First-principles data

Formula & Symmetry & System & Functional & Remark & Calculated band-gap energy [eV] & measured \\
\hline
L10 FeNi & P4/mmm, #123 & - & HISS & - & 0.00 & - \\
Ag2HgSnS2Se2 & Fmm2 & - & HSE & - & 0.63 & - \\
Mo$_2$TaSe$_6$ & Cm, #8 & ε$_{biax}$ = -2.4% in the (001) plane & r2SCAN+D3(BJ) & - & 0.00 & - \\
Sc3Hf2TiIr6 & Cmmm & - & HSE & - & 0.00 & - \\
body-centered cubic Li & - & - & WC & - & 0.00 & band gap 0 eV (bcc, a metal, no gap) \\
AgBC$_4$PN$_3$ & R3m, #160 & under uniaxial strain of -1.2% in the [11$\bar{2}$0] direction & HSE & - & 5.06 & - \\
LuNb2Al4 & I4/mmm & - & N12-SX & - & 0.00 & - \\
C$_5$H$_{10}$N$_2$NiO$_8$ & P$\bar{1}$, #2 & - & rVV10 & - & 2.04 & - \\
TiSiO$_4$ & Cmmm, #65 & constrained to the GeSiO$_4$ lattice & r2SCAN+rVV10 & - & 1.55 & - \\
Al$_5$Ni$_2$Co$_2$Rh & P4/mmm, #123 & - & optB88-vdW & - & 0.00 & - \\
hexagonal VCsCl$_3$ & - & - & HSE12s & - & 3.98 & - \\
In2PAs & P-3m1 & - & HSE & - & 0.00 & - \\
Zn$_4$Hg$_2$S$_3$Se$_3$ & P3m1, #156 & - & r2SCANh & - & 1.49 & - \\
CFN & Pmmn, #59 & - & PBEsol+D3(BJ)-ATM & doubtful: it relaxed to a cell whose proportions differ from the given one's by over 8% & 5.47 & - \\
HfGa$_2$MgO$_6$ & R3, #146 & under uniaxial strain of +1.5% in the [0001] direction & r²SCAN & - & 4.25 & - \\
Ga$_6$PAs$_5$ & C2, #5 & under uniaxial strain of +1% in the [100] direction & GW (G₀W₀@PBEsol) & - & 1.34 & - \\